r2SCAN+rVV10 gives a C atom (in a molecule with no bond to the surface; bonded to 2 H and 2 C; one of 2 alike) of intact adsorbed BuOH on OH-terminated α-cristobalite SiO₂(101) bearing 4.9 single Si–OH groups per square nanometer (surface coverage 0.61 nm⁻²) a r(C-H) of 1.09 Å, a minimum C–C bond length of 1.52 Å, a longest C–C bond of 1.53 Å and a height relative to the topmost heavy atom of the surface before adsorption of 1.6 Å.
r2SCAN+rVV10 gives a C atom (in C4H4S; bonded to H and 2 C, and to Al and Ru of the surface) of reacted thiophene (rearranged) on bare (110) face of RuAl (surface coverage 1.00 nm⁻²) (remark: other products may be lower) a r(C-H) of 1.10 Å, a minimum C–C bond length of 1.44 Å, a longest C–C bond of 1.59 Å, an adsorbate–substrate bond distance d(C–Al) of 2.14 Å, an adsorbate–substrate bond distance d(C–Ru) of 2.42 Å and a height relative to the topmost heavy atom of the surface before adsorption of 1.8 Å.
r2SCAN+rVV10 predicts that a C atom (bonded to H and 2 C; one of 2 alike) of intact adsorbed (benzene)(1,3-cyclohexadiene)ruthenium on Mo(110) with half a monolayer of O adsorbed at three-fold hollows in a (2×1) pattern (surface coverage 0.89 nm⁻²) (remark: partly dissociated, with a bond stretched by over 18%; at best metastable, as a reacted form is lower) has a r(C-H) of 1.08 Å, a minimum C–C bond length of 1.35 Å, a longest C–C bond of 1.44 Å and a height relative to the topmost heavy atom of the surface before adsorption of 2.6 Å.
r2SCAN+rVV10 predicts that a C atom (bonded to 3 H and C; one of 2 alike) of intact adsorbed AlMe2(OiPr) on amorphous Al2O3 with 7.2 OH per nm² (coverage 0.90 per nm²) (remark: one small patch, and a learned potential made the glass; the surface is metastable, as it has a lower form; a bond of the surface opens) has a r(C-H) of 1.09 Å, a length of the C–C bond of 1.52 Å and a height relative to the topmost heavy atom of the surface before adsorption of 0.6 Å.
r2SCAN+rVV10 gives a C atom (in C3H9Si; bonded to 3 H and Si; one of 3 alike) of the adsorbed product of the step SiMe3(NMe2) → SiMe3* + NMe2* on bare Si(100) slab with p(2×2) dimer buckling (surface coverage 0.85 nm⁻²) (remark: the product may have lower forms) a r(C-H) of 1.09 Å, a r(C-Si) of 1.88 Å and a height relative to the topmost heavy atom of the surface before adsorption of 2.7 Å.
r2SCAN+rVV10 gives a C atom (in C3H7Cl2Si; bonded to 3 H and C) of reacted Si(nPr)Cl3 (split into C3H7Cl2Si (on Cu) and Cl (on Cu)) on clean Cu(111) surface (surface coverage 1.14 nm⁻²) (remark: other products may be lower) a r(C-H) of 1.09 Å, a length of the C–C bond of 1.52 Å and a height relative to the topmost heavy atom of the surface before adsorption of 4.1 Å.
r2SCAN+rVV10 predicts that a C atom (in CH3In; bonded to 3 H and In) of reacted InMe3 (split into CH3In (on W) and 2 × CH3 (on W)) on clean W(110) surface (surface coverage 0.88 nm⁻²) (remark: other products may be lower) has a r(C-H) of 1.09 Å, a r(C-In) of 2.15 Å and a height relative to the topmost heavy atom of the surface before adsorption of 4.4 Å.
r2SCAN+rVV10 gives a C atom (in C2H5; bonded to 3 H and C) of reacted ZnEt2 (split into C2H5Zn (on Ni and Si) and C2H5 (on Si)) on pristine NiSi(010) in the Pnma setting with b as the smallest lattice parameter (surface coverage 0.44 nm⁻²) (remark: the thin slab distorts; the surface is metastable, as it has a lower form; other products may be lower) a r(C-H) of 1.09 Å, a length of the C–C bond of 1.53 Å and a height relative to the topmost heavy atom of the surface before adsorption of 2.6 Å.